Calculated properties

Within rev-vdW-DF2, the band of the O-H stretch of hydrogen-bonded OH bonded to Si (the higher in wavenumber of 2 such; one mode per cell) at the reacting site after the step O-H* + Si(nPr)(OMe)3 → O-Si(OMe)3* + C3H8 on OH-terminated amorphous SiO$_{2}$ (4.1 OH nm⁻²) (slab model with a cell area of 1.5 nm²) (remark: such values missed their lab check in r2SCAN+rVV10; one small patch, and a learned potential made the glass; the product may have lower forms) is found to have a harmonic frequency of 3324 cm^-1.